Calculated properties

formula & case & theory & remark & result \\
\hline
the gas-phase protolysis Hf(CH3O)(NH2)3 + NH3 → Hf(NH2)4 + CH3OH & - & ωB97M-V//ωB97X-D3(BJ) & this method missed its lab check on activation energies; the saddle lies below the separated products & enthalpy barrier at 298 K with respect to the free reactants on the singlet potential energy surface 33.7 kJ mol⁻¹ \\
gas-phase oxidative addition Rh(hfac)(CO) + N2H4 → Rh(hfac)(NH2)2(CO) & hfac: hexafluoroacetylacetonate & ωB97M-V//ωB97X-D3(BJ) & this method missed its lab check on activation energies; spin-contaminated & enthalpy barrier at 298 K with respect to the free reactants on the singlet potential energy surface 35.5 kJ mol⁻¹ \\
the gas-phase protolysis AlH(CH3)2 + (CH3)3CNH2 → AlH((CH3)3CNH)(CH3) + CH4 & - & r2SCAN-D4//ωB97X-D3(BJ) & the same calculation in ωB97M-V missed its lab check on activation energies & enthalpy barrier at 298 K with respect to the free reactants on the singlet potential energy surface -8.1 kJ mol⁻¹ \\
oxidative addition reaction Pt(CH3)2(CO) + CH3CH2I → Pt(C2H5)(CH3)2I(CO) in the gas phase & - & r2SCAN-D4//ωB97X-D3(BJ) & the same calculation in ωB97M-V missed its lab check on activation energies; backside and radical paths weren't searched & enthalpy barrier at 298 K with respect to the free reactants on the singlet potential energy surface 20.5 kJ mol⁻¹ \\
the gas-phase abstraction B(CH3)3 + CF3 → B(CH2)(CH3)2 + CHF3 & - & ωB97M-V//ωB97X-D3(BJ) & this method missed its lab check on activation energies & activation enthalpy ΔH‡ at 298 K for the doublet pathway from isolated reactants 24.6 kJ mol⁻¹ \\
the gas-phase ligand exchange BCl(CH2CH3)2 + Zn(C2H5)2 → B(CH2CH3)3 + Zn(C2H5)Cl & - & PW6B95-D3(BJ)//ωB97X-D3(BJ) & not checked against measurements & enthalpy barrier at 298 K with respect to the free reactants on the singlet potential energy surface 1.8 kJ mol⁻¹ \\
gas-phase silylation Co(acac)2 + Si2H6 → Co(SiH3)(acac) + SiH3OC(CH3)(CHC(CH3)(O)) & acac: acetylacetonate & ωB97M-V//ωB97X-D3(BJ) & not checked against measurements; the saddle lies below the separated products & activation enthalpy ΔH‡ at 298 K (quartet pathway, relative to isolated reactants) 107.9 kJ mol⁻¹ \\
bimolecular gas-phase abstraction step O + Zn(C2H5)2 → Zn(CH3CH)(C2H5) + OH & - & PW6B95-D3(BJ)//ωB97X-D3(BJ) & the same calculation in ωB97M-V missed its lab check on activation energies; the saddle lies below the separated products & ΔH‡ (298 K, triplet path, vs. separated reactants) -101.8 kJ mol⁻¹ \\
gas-phase reaction Nb(N(CH3)2)5 + CH3 → Nb(CH3NCH2)(N(CH3)2)4 + CH4 & - & ωB97M-V//ωB97X-D3(BJ) & this method missed its lab check on activation energies & activation enthalpy ΔH‡ at 298 K for the doublet pathway from isolated reactants 30.8 kJ mol⁻¹ \\
oxidative addition Ir(acac)(cod)(g) + SiH2Cl2(g) → IrH(SiHCl2)(acac)(cod)(g) & acac: acetylacetonate, cod: 1,5-cyclooctadiene & PW6B95-D3(BJ)//ωB97X-D3(BJ) & the same calculation in ωB97M-V missed its lab check on activation energies & enthalpy barrier at 298 K with respect to the free reactants on the singlet potential energy surface 0.3 kJ mol⁻¹ \\
the gas-phase reaction MoH2Cp2 + Si(NH2)(OSiH3)3 → MoH(NHSi(OSiH3)3)Cp2 + H2 & second reactant: a molecular model of an amino group on oxide; surface modeled: silicon oxynitride & ωB97M-V//ωB97X-D3(BJ) & not checked against measurements & enthalpy barrier at 298 K with respect to the free reactants on the singlet potential energy surface 230.7 kJ mol⁻¹ \\
oxidative addition reaction Ir(CH2CHCH2)(CO)2 + SiH4 → IrH(CH2CHCH2)(SiH3)(CO)2 in the gas phase & - & r2SCAN-D4//ωB97X-D3(BJ) & the same calculation in ωB97M-V missed its lab check on activation energies & enthalpy barrier at 298 K with respect to the free reactants on the singlet potential energy surface -2.4 kJ mol⁻¹ \\